{"formula": "adsorbate-free Cu(111)", "case": "C atom (bonded to 3 H and C; one of 2 alike) of intact adsorbed acetone, coverage 1.14 per nm²", "xc": "r2SCAN+rVV10", "shortest bond length C-H [Å]": 1.09, "longest bond length C-H [Å]": 1.10, "bond length C-C [Å]": 1.49, "height above the adsorbate-free surface's top heavy atom [Å]": 3.1}
{"formula": "ordered Hf0.5Zr0.5O2", "sg": "Pc, No. 7", "case": "platinum at the hafnium position (Pt_Hf), net spin 1 μB at charge -1 and 0 μB at charge -2, in a metastable form at charge -1", "xc": "HISS", "remark": "such values missed their lab check", "vertical emission energy if radiative (electron capture at charge -1) [eV]": 2.48, "vertical photoionization energy (electron release from charge -2) [eV]": 5.02}